According to DFT-PBEsol, ZnHgSTe (space group No. 156) has an a-axis lattice constant of 4.220 Å, a cell length c of 6.885 Å, a crystal density of 6.654 g cm⁻³, an average nearest-neighbor distance of 2.453 Å, an avg. distance from Zn to its 4 NNs of 2.532 Å and an avg. distance from Hg to its 4 NNs of 2.635 Å.